compound	case	theory	remark	Zn 1s binding energy shift in the initial-state approximation, relative to the Zn mean in the pristine film [eV]	initial-state Zn 1s core-level binding energy shift relative to the same atom in the defect-free structure [eV]
amorphous InGaZnO4 of low density (5.53 g/cm³)	Zn atom (bonded to 4 O; 2.54 Å from the defect) at interstitial H (charge -1; as H on metal; nearest metals Zn at 1.6 Å, Zn at 1.7 Å, Zn at 2.5 Å, Zn at 2.9 Å and Zn at 3.1 Å)	r2SCAN meta-GGA	not checked against measurements; a learned potential made the glass; usually not the lowest form at this charge; includes a lasting rearrangement of the glass; without the cell's charged background, about 0.2 eV higher per unit of positive charge; with the core hole its sign may differ	-0.13	-0.12